Formula  Symmetry  Case  Functional  Displacement of O off the lattice site [Å]
iridium  Fm-3m  C_i-O_Ir defect pair (O off-center), 108-atom host supercell, solutes separated by 5.16 Å, no host atom adjacent to both, 6 iridium atoms around C and 3 around O  DFT-r2SCAN  1.11